monoclinic ZrSeTe in C2/m
functional: r2SCAN+D3(BJ)
shortest Zr nearest-neighbor distance: 2.677 Å

monoclinic NaLaZr2O6 in C2/c
functional: HSE06
shortest Zr nearest-neighbor distance: 1.916 Å